DFT results

1. PtTi (No. 12): DFT (PBEsol) minimum nearest-neighbour distance for Pt 2.619 Å